Computed values

When (3-aminopropyl)triethoxysilane adsorbed on Ru(0001), with a full layer of H in fcc hollows (molecularly adsorbed at 0.63 per nm²) is calculated with rev-vdW-DF2 (remark: at best metastable, as a reacted form is lower in r2SCAN+rVV10), the shortest bond from adsorbate N to surface Ru is 2.37 angstrom.